First-principles data

clean Ru(0001), ordered monolayer of the thiol C12H26S (R-SH → RS* + ½ H2, R = dodecyl)
functional: optB88-vdW on rev-vdW-DF2 geometries
remark: not checked against measurements; a small difference, which magnifies errors
differential reaction energy per molecule from 3.97 to 4.54 molecules/nm² (negative = favorable): -3.3 eV
differential reaction energy per molecule from 4.54 to 5.29 molecules/nm² (negative = favorable): -2.7 eV

NH2-terminated α-cristobalite SiO2(101) (4.9 NH2/nm²), inhibitor layer of butanethiol (bound by BuSH + NH2* → C4H9S* + NH3), 1.63 nm² of surface per supercell
functional: HSE06-D3(BJ)//r2SCAN+rVV10
remark: r2SCAN+rVV10 missed its lab check on layers' densities and losses; the slab has a lower form; this layer may not form
ΔE per molecule added, θ = 3.7 → 4.3 nm⁻²: -0.29 eV
ΔE per molecule added, θ = 4.3 → 4.9 nm⁻²: -0.35 eV

clean Cu(111), ordered monolayer of the amine C18H39N (R-NH2 → RNH2*, R = octadecyl)
functional: rev-vdW-DF2
remark: not checked against measurements; a small difference, which magnifies errors
differential reaction energy per molecule from 3.64 to 4.55 molecules/nm² (negative = favorable): -1.9 eV
differential reaction energy per molecule from 4.55 to 5.21 molecules/nm² (negative = favorable): -1.5 eV

clean Mo(110), ordered monolayer of the phosphonic acid C12H27O3P (R-PO(OH)2 → RPO3H* + ½ H2, R = dodecyl)
functional: r2SCAN+rVV10 on rev-vdW-DF2 geometries
remark: not checked against measurements; a small difference, which magnifies errors
differential reaction energy per molecule from 3.58 to 4.09 molecules/nm² (negative = favorable): -4.2 eV
differential reaction energy per molecule from 4.09 to 4.77 molecules/nm² (negative = favorable): -5.2 eV